DFT results

LAK ΔSCF on r2SCAN geometries gives an added N atom (bonded to 3 W at 2.10 to 2.19 Å and 2 Hf at 2.13 to 2.39 Å; 1.5 Å outside the electrode's outer plane) at N on O's site (1.5 Å outside the electrode's outer plane) in a stack of monoclinic HfO2(010) between W(110) electrodes (remark: atoms' shifts narrowly missed their lab check; one small model of the interface; atoms move off their sites; the oxide's binding energies are probably too high) a N 1s BE (vs. E_F, calibrated to one measured line) of 396.99 eV.

PBEsol ΔSCF on r2SCAN+rVV10 geometries predicts that an N atom (in C12H33HfN4; bonded to H, 2 C and Hf) of reacted Hf(NEtMe)4 (turned into C12H33HfN4 (with H from the slab, on O)) on β-Si3N4(0001) with 6.0 OH and 6.0 NH per nm² (coverage 0.67 per nm²) (remark: its lab check passed, but had no case like this; the surface is metastable, as it has a lower form; other products may be lower) has a binding energy E_b of the nitrogen 1s level with respect to the vacuum level of the surface without adsorbates (calibrated to one measured line) of 405.54 eV and a N 1s core-level shift with respect to the substrate line of 2.62 eV.

r2SCAN ΔSCF on r2SCAN+rVV10 geometries predicts that an N atom (in a molecule with no bond to the surface; bonded to 2 C and Si; accepting an H bond from O) of intact adsorbed SiMe3(NEt2) on amorphous Al2O3 with 7.2 OH per nm² (coverage 0.90 per nm²) (remark: its lab check passed, but had no case like this; one small patch, and a learned potential made the glass; the surface is metastable, as it has a lower form) has a binding energy E_b of the nitrogen 1s level with respect to the vacuum level of the surface without adsorbates (calibrated to one measured line) of 403.58 eV.

PBEsol ΔSCF on r2SCAN+rVV10 geometries predicts that an N atom (bonded to 2 C and Si) of intact adsorbed SiH2(NMe2)2 on uncovered (111) face of copper (at a coverage of 1.14/nm²) (remark: its lab check passed, but had no case like this; the hole is probably overscreened in this small cell) has a N 1s binding energy (referenced to the Fermi level, calibrated to one measured line) of 398.75 eV.

r2SCAN ΔSCF on r2SCAN+rVV10 geometries predicts that an N atom (in C6H19AlN3; bonded to H, 2 C and Al) of reacted Al(NMe2)3 (turned into C6H19AlN3 (with H from the slab, on O)) on dimerized Si(100) (2×1) fully covered by OH/H pairs, one per dimer, with the OH groups in line along one side of the row (at a coverage of 0.85/nm²) (remark: its lab check passed, but had no case like this; the surface is metastable, as it has a lower form; other products may be lower) has a binding energy E_b of the nitrogen 1s level with respect to the vacuum level of the surface without adsorbates (calibrated to one measured line) of 405.81 eV.

PBEsol ΔSCF on r2SCAN+rVV10 geometries gives an N atom (in a molecule with no bond to the surface; bonded to 2 C and Zr; one of 4 alike) of intact adsorbed Zr(NMe2)4 on (101) surface of α-cristobalite SiO2 bearing 2.4 trimethylsiloxy and 2.4 OH groups per square nanometer (at a coverage of 0.61/nm²) (remark: its lab check passed, but had no case like this; one of several forms of this termination) a binding energy E_b of the nitrogen 1s level with respect to the vacuum level of the surface without adsorbates (calibrated to one measured line) of 402.18 eV.

PBEsol ΔSCF on r2SCAN+rVV10 geometries gives an N atom (in C2H6N; bonded to 2 C, and to Al of the surface) of reacted Sn(NMe2)4 (split into C4H12N2Sn (on Al and N), C2H6N (on Al and N) and C2H6N (on Al)) on clean AlN(10-10) (at a coverage of 0.59/nm²) (remark: its lab check passed, but had no case like this; other products may be lower) a binding energy E_b of the nitrogen 1s level with respect to the vacuum level of the surface without adsorbates (calibrated to one measured line) of 402.83 eV and a N 1s core-level shift with respect to the substrate line of 1.47 eV.

PBEsol ΔSCF on r2SCAN+rVV10 geometries gives an N atom (in C7H12NOZr; bonded to 2 C and Zr) of the adsorbed product of the step O-Zr(C5H5)(NMe2)2* + H2O → O-Zr(C5H5)(NMe2)(OH)* + HNMe2 (earlier: ZrCp(NMe2)3 binds at O-H and loses NMe2 as HNMe2) on a-Ta2O5 (4.7 OH/nm²) (at a coverage of 0.79/nm²) (remark: its lab check passed, but had no case like this; one small patch, and a learned potential made the glass; the surface is metastable, as it has a lower form; the product may have lower forms) a binding energy E_b of the nitrogen 1s level with respect to the vacuum level of the surface without adsorbates (calibrated to one measured line) of 402.78 eV.

HSE06 ΔSCF on r2SCAN+rVV10 geometries gives an N atom (in C6H18N3Sn; bonded to 2 C and Sn; accepting an H bond from O) of the adsorbed product of the step O-H* + Sn(NMe2)4 → O-Sn(NMe2)3* + HNMe2 on hydroxylated m-HfO2(-111) with 2.3 terminal OH, 2.3 bridging OH and 2.3 H2O per nm² (at a coverage of 0.76/nm²) (remark: its lab check passed, but had no case like this; the product may have lower forms) a binding energy E_b of the nitrogen 1s level with respect to the vacuum level of the surface without adsorbates (calibrated to one measured line) of 402.64 eV.

RPBE ΔSCF on r2SCAN+rVV10 geometries predicts that an N atom (in C4H10N; bonded to 2 C, and to 2 Mo of the surface) of reacted Hf(NEt2)4 (split into C12H30HfN3 (on O) and C4H10N (on Mo)) on Mo(110) with half a monolayer of O adsorbed at three-fold hollows in a (2×1) pattern (at a coverage of 0.55/nm²) (remark: its lab check passed, but had no case like this; other products may be lower) has a N 1s binding energy (referenced to the Fermi level, calibrated to one measured line) of 398.08 eV.

r2SCAN ΔSCF on r2SCAN+rVV10 geometries predicts that a surface N atom (bonded to 5 Ti, and to Ga of the adsorbate; level with the adsorbate-free surface's top heavy atom) beside the adsorbed product of the step GaEt3 → GaEt2* + Et* on bare TiN(100) (coverage 0.86 per nm²) (remark: its lab check passed, but had no case like this; the product may have lower forms) has a N 1s binding energy (referenced to the Fermi level, calibrated to one measured line) of 397.00 eV, a N 1s core-level shift with respect to the substrate line of -0.22 eV, a N 1s core-level shift excluding final-state screening, relative to the same line of the substrate of -0.12 eV and a final-state contribution to the N 1s core-level shift relative to the substrate peak of -0.10 eV.

r2SCAN ΔSCF on r2SCAN+rVV10 geometries predicts that an N atom (bonded to 3 C and Al) of intact adsorbed AlH3(NMe3) on bare Ru(0001) (coverage 0.99 per nm²) (remark: its lab check passed, but had no case like this; the hole is probably overscreened in this small cell) has a N 1s binding energy (referenced to the Fermi level, calibrated to one measured line) of 402.22 eV.